DFT results

[r²SCAN] scandium orthoniobate (ScNbO4) [#88]: formation energy = -3.38 eV/atom
[HSE] L12-ordered AgCu3(111) surface, film thickness 8.6 Å: work function = 4.50 eV
[vdW-DF3-opt2] Na2HgF4(001) surface [#12], film thickness 15.3 Å: theoretical smallest direct gap = 2.435 eV
[r²SCAN] CaNi2Cu4 [I4/mmm], (101) surface, 7.6 Å film: theoretical band gap = 0.00 eV
[r2SCAN+rVV10] stannous sulfide (SnS) [#36]: lattice constant a = 3.978 Å, lattice constant b = 11.47 Å, lattice constant c = 4.327 Å, density = 5.072 g/cm³, mean distance to the nearest neighbour = 2.607 Å, mean spacing of the layers = 5.736 Å; vs lab value: SnS (orthorhombic, Pnma): density 5.08 g/cm³
[PET-MAD-S 1.6 (machine-learned potential)] LaYLu4N6 [#5]: shear modulus (Hill average) = 126.4 GPa, Young's modulus (Hill average) = 296.6 GPa, highest zone-centre vibration of the computed cell = 580.1 cm⁻¹, Poisson's ratio (Hill average) = 0.173, longitudinal speed of sound in a polycrystal = 5.702 km/s, transverse speed of sound in a polycrystal = 3.584 km/s
[r²SCAN] In3AlO6(11-20) surface [#187], film thickness 3.4 Å: ionization energy = 6.80 eV
[r²SCAN] Sc3In3Al2N8 [#156]: lattice constant a = 6.866 Å, lattice constant c = 5.366 Å
[HSE] ScZr3In3(0001) surface [#176], film thickness 7.3 Å: work function = 4.09 eV
[r²SCAN] corundum-type diindium trioxide, Sc dopant on an In site, substituted fraction x = 1/16: lattice constant a = 5.496 Å, lattice constant c = 14.55 Å, mean distance from the doped site to its 6 nearest neighbours = 2.144 Å, change in volume per atom = -0.495 %
[GGA-PBEsol] LaAg3In2 [P63/mmc], neutral La-on-In antisite, 36-atom cell, from the pure elements: formation energy = 0.65 eV
[r²SCAN] HfTaV2Ge2 [#99], Ti dopant on a Hf site, substituted fraction x = 1/4: substitution energy = 0.16 eV